ZrV<sub>6</sub>Ga<sub>6</sub> (space group Immm, No. 71)
functional: r2SCAN meta-GGA
electrons per atom (filled shells, Ga 4p): 2.3
band centre from the Fermi level (filled shells, Ga 4p): -2.65 eV

NaCa2Al2(PO4)2(OH)F4·2H2O (space group P21/m)
functional: r2SCAN meta-GGA
electron effective mass: 0.53 m_e